Computed values

According to r²SCAN+rVV10, trigonal Mo3 Se2 Te4 [P3m1] has a 4d orbital population per Mo atom (occupied states) of 5.4, a barycentre of the filled part of the Mo 4d band referenced to the valence band edge E_v of -2.54 eV, a 5s orbital population per Te atom (occupied states) of 1.8, a barycentre of the filled part of the Te 5s band referenced to the valence band edge E_v of -11.27 eV, a 5p orbital population per Te atom (occupied states) of 4.1 and a barycentre of the filled part of the Te 5p band referenced to the valence band edge E_v of -3.07 eV.